Simulation summary

formula, symmetry, system, theory, result, experimental value
bcc Ta, -, "(311) face, 6.4 Å thick film", HSE12s, work function 3.90 eV, "Ta (bcc, Im-3m): work function = 4.25 eV (thermal work function)"
Pd2Ca5, "C2/c, no. 15", -, r2SCAN-L, computed band gap 0.00 eV, -